{"formula": "MgTe", "sg": "Fm-3m", "xc": "HSE06", "theoretical band-gap energy [eV]": 1.07, "experimental value": "MgTe (phase not stated): band gap = 3.5 eV (approximate value)"}
{"formula": "AgBi3Te3S2", "sg": "#160", "xc": "PBE", "theoretical band-gap energy [eV]": 0.21}